Within hybrid DFT (HSE06), a sheet of BiCl3 (+1.6% uniaxial strain in its plane, at right angles to a shortest lattice vector) is found to have a calculated smallest valence-to-conduction band gap at the same k-point of 4.279 eV.